First-principles data

Compound	System	Functional	Remark	pre-reaction adsorption energy (negative = energetically favorable) [eV]	E(separated products) − E(separated reactants) [eV]	pre-desorption reaction energy E_rxn (vs. separated reactants) [eV]	Energy of desorption of the volatile reaction product [eV]
SiO₂(101) (α-cristobalite, 4.9 single silanols/nm²)	reaction O-AlMeCl* + H → O-AlCl* + CH4 (ligand's removal by a hydrogen atom; following O-H* + AlMe2Cl → O-AlMeCl* + CH4; the grafted Al is bonded to one O and one OH of the surface), 1.63 nm² cell	HSE06-D3(BJ)//r²SCAN+rVV10	not checked against measurements	-0.03	-0.84	-1.01	0.17